Simulation summary

| Compound | Space group | System | Functional | Remark | Result |
|---|---|---|---|---|---|
| orthorhombic NiIr intermetallic | Pnma, orthorhombic | (114) slab | r²SCAN | - | surface energy 2.42 J/m² |
| Na7EuBe8SiO4(AsO4)7 | C2 | - | r²SCAN | the magnetic order is undecided | magnetic moment per atom 0.12 Bohr magnetons per atom |
| KBiTe2 | Fd-3m | (210) surface | r²SCAN | - | surface energy 0.25 J/m² |
| hexagonal ScZrRe₃Al intermetallic | P6₃mc, hexagonal | (101̄1) slab | GGA-PBEsol | - | surface energy 2.82 J/m² |